When tetragonal CaV2O4 (space group #88) is calculated with r²SCAN+U, the shear modulus is 39 GPa and the Young's modulus is 105 GPa.
We ran r²SCAN, from the Fermi surface on Cu6Zn6Ge (space group I4/mmm) and found that its average unscreened plasma frequency is 7.46 eV.